[r2SCAN+rVV10] (101) surface of α-cristobalite SiO2 with 4.9 Q³ silanols/nm², band of the antisymmetric C-H stretch of CH3 bonded to O (4 modes per cell) at the reacting site after the step O-Hf(OMe)3* → O-HfH(OMe)2* + H2C=O (earlier: Hf(OMe)4 monomer binds at O-H and loses OMe as MeOH), slab model with a cell area of 1.6 nm² (remark: not checked against measurements; the product may have lower forms): absolute IR intensity A per cell (E-field perpendicular to the surface) = 33 km/mol